Task: estimate the LAK on r2SCAN geometries result for an O atom (neighbours Ga at 1.84 Å (which has 4 O), Zn at 1.94 Å (4 O), In at 2.09 Å (5 O); 2.54 Å from the defect) at interstitial H (charge 0; as H on metal; nearest metals Zn at 1.8 Å, Ga at 2.7 Å, Zn at 2.8 Å, Ga at 3.1 Å and Ga at 3.2 Å) in amorphous InGaZnO4 (cooled at 3 K/ps) (remark: a learned potential made the glass; this form is never the stable one in HSE06).
Answer: net s spin on the atom (in its PAW sphere) 0.005 electrons and net p spin on the atom (in its PAW sphere) 0.047 electrons

Task: estimate the ωB97M-V//ωB97X-D3(BJ) result for the gas-phase dissociative electron attachment e⁻ + InF3(NHMe2) → InF3⁻ + HNMe2 (remark: not checked against measurements).
Answer: thermochemical threshold energy at 0 K -0.81 eV

Task: estimate the r2SCAN+rVV10//rev-vdW-DF2 result for the reaction CH3C(CH2)NCHCNC* → CH3C(CH2)NCHC* + CN* on Ni-terminated δ-Ni2Si(100) (axes b < a < c) (remark: the same calculation in rev-vdW-DF2 missed its lab check).
Answer: activation barrier from the adsorbed reactant 0.82 eV

Task: estimate the DFT (r2SCAN) result for the Σ11 (332)[1-10] symmetric tilt grain boundary in rock-salt TaC (remark: not checked against measurements; a lower structure may exist).
Answer: work of separation 5.21 J/m²

Measurements on V3B4 (Immm) find a formation enthalpy of -486.6 kJ/mol (298 K).
Task: estimate the RPBE//rev-vdW-DF2 result for V3B4 in Immm, no. 71 (remark: not checked against measurements).
Answer: energy of formation -0.81 eV per atom

Q: What does ωB97X-D3(BJ) give for gaseous Mo(C4H6)(CO)2 (name: (butadiene)dicarbonylmolybdenum)?
A: The zero-point energy is 2.860 eV.

Q: What does scalar-relativistic r2SCAN give for the O–La pair (neutral atoms, isolated) (ΔE = E_pair − ΣE_atom, lowest electronic state identified) (remark: not checked against measurements; r2SCAN's free La atom has a configuration that isn't the lowest in CCSD(T))?
A: The interaction energy (0.8 Å apart) is 181.5 eV, the interaction energy (0.9 Å apart) is 105.0 eV, the interaction energy (1 Å apart) is 57.84 eV, the interaction energy (1.1 Å apart) is 29.71 eV, the interaction energy (1.2 Å apart) is 13.16 eV and the interaction energy (1.3 Å apart) is 3.475 eV.

Task: estimate the r2SCAN+rVV10 result for C substituting for Se (C_Se) in wurtzite cadmium(II) selenide in P6_3mc, no. 186 (remark: the spin is unsure).
Answer: local moment on the C atom (charge -1, in its PAW sphere) 0.33 μB

Task: estimate the HSE06-D3//r2SCAN+rVV10 result for MoCl5 on clean monoclinic ZrO2(-111) (coverage 0.75 per nm², reacted: split into MoCl4 (on O and Zr) and Cl (on Zr), 1 Mo-Cl bond opened) (remark: not checked against measurements; other products may be lower).
Answer: reactive adsorption energy from the gas (negative if exothermic) -4.20 eV

Task: estimate the optB88-vdW//rev-vdW-DF2 result for scission of surface-bound CH2CCH into surface-bound CH2C and CH on the Al/Rh termination of RhAl(110) (remark: not checked against measurements).
Answer: reaction energy (each species adsorbed separately) 1.01 eV

Task: estimate the PBEsol on HSE06 geometries result for a defect pair of an Al-site vacancy and Mg substituting for Al (V_Al–Mg_Al) in corundum (aluminium oxide) (charge -1, spin 1/2, about C1 symmetry, nucleus: O with 4 Al at 1.85 to 2.08 Å, 2.28 Å from the atom with the most spin) (remark: the ground state is unsure).
Answer: isotropic ¹⁷O hyperfine coupling a -24.7 MHz, axial ¹⁷O hyperfine coupling b (A∥ = a + 2b) -24.3 MHz, quadrupole coupling eQVzz/h of ¹⁷O 3.26 MHz and net spin on the atom (in its Voronoi cell) 0.149 electrons

Task: estimate the r2SCAN+rVV10 result for the reaction Hf(MeCp)2Me(OMe) → Hf(MeCp)2(OMe)* + Me* (Hf(MeCp)2Me(OMe) = methoxo(methyl)bis(methylcyclopentadienyl)hafnium) on clean (110) facet of W (slab cell with a surface area of 1.13 nm²) (remark: crowded by its periodic images; the saddle may be that of another motion).
Answer: Hf-C distance at the transition state (a bond that the reaction breaks) 2.67 Å and lower bound on the transition state's imaginary frequency 50 cm-1